Computed values

r²SCAN+rVV10 gives AlBe₂CsS₄ (space group Ima2) a density of 2.55 g/cm³, an energy above competing phases of 78 meV/atom and a cohesive energy of 4.40 eV/atom.